We ran PBEsol on Ag1 Br6 Fr2 Lu1 (space group Fm3̄m) and found that its heat of formation is -1.66 eV atom⁻¹.

When Cd2 O1 Te1 (space group I4̄2d) (ε_biax = +3% in the (001) plane) is calculated with HSE06, the computed band gap is 0.43 eV.

When Cl6 Li1 Na2 Tl1 (space group Fm3̄m) is calculated with TASK, the computed smallest valence-to-conduction band gap at the same k-point is 2.774 eV.

When Mg3HgO4 (space group P-6m2) is calculated with PBEsol, the lowest q = 0 optical phonon frequency ν_opt (minus sign if imaginary) is -161.9 cm-1.

When Mo1 P4 Ta2 W1 (space group Pmm2) is calculated with TM, the density of states within about 0.2 eV of the Fermi energy is 0.381 states/eV per atom.

We ran PBEsol on As3 B6 P1 Sb2 (space group P1) and found that its mean atomic volume is 14.5 Å³/atom.

We ran r2SCAN on As1 O4 Ru1 (space group I4₁md) and found that its heat of formation is -1.16 eV atom⁻¹.

We ran r2SCAN on Ba2 O6 Sn1 Zr1 (space group Fm3̄m) (at a pressure of 4.5 GPa) (remark: without LO-TO splitting) and found that its maximum zone-center phonon frequency (no LO-TO splitting) is 809 cm-1.

When Cu1 Fr2 I6 Mo1 (space group Fm3̄m) (at a pressure of 1 GPa) is calculated with BEEF-vdW (remark: not the ground state), the total magnetic moment per atom is 0.30 μB per atom.

When Al3 As1 In1 P2 Sb1 (space group P1) is calculated with PBEsol+D3 (remark: doubtful: it includes the strain energy of another functional's geometry), the energy of mixing ΔE_mix (reference states: In₄P₂AsSb and Al₄P₂AsSb, both in space group I4̄) is -0.453 meV per atom.

When Al2 Mo1 Ti2 (space group Amm2) is calculated with r2SCAN, the mean atomic volume is 15.9 Å³/atom.

When Al3GaSiO8 (space group Cm) is calculated with MACE-MPA-0 (machine-learned potential), the heat of formation is -2.84 eV atom⁻¹.

When BaMgO2 (space group Pnma) is calculated with PBEsol (remark: without LO-TO splitting), the maximum zone-center phonon frequency (no LO-TO splitting) is 678 cm-1.

We ran PBEsol on ScTiP2 (space group R-3m) (at 15 GPa) and found that its mean atomic volume is 14.8 Å³/atom.

We ran r2SCAN on H1 Na1 Se1 Zn1 (space group R3̄m) and found that its lattice constant a is 3.957 Å, its length of lattice vector c is 32.31 Å, its crystallographic density Dx is 3.829 g/cc, its average nearest-neighbor distance is 2.105 Å, its shortest center-to-vertex distance in the Se coordination polyhedron is 2.482 Å and its d_max from Se to its first coordination shell is 2.482 Å.

When B6 Ni5 Pd1 (space group Cm) is calculated with r2SCAN, the crystallographic density Dx is 7.041 g/cc, the average nearest-neighbor distance is 1.907 Å, the lattice constant a is 4.836 Å, the unit-cell parameter b is 8.383 Å, the length of lattice vector c is 5.640 Å and the cell angle beta (conventional cell) is 106.5 deg.